Calculated properties

the Sr$_2$BeSi$_2$O$_7$ (100) surface (P$\bar{4}$2$_1$m) was studied in r2SCAN, where its surface energy per unit area equals 1.20 J/m^2.
the Li$_2$AgGa$_2$ (01$\bar{1}$2) surface (R$\bar{3}$m) was studied in r2SCAN, where its surface energy per unit area equals 0.69 J/m^2.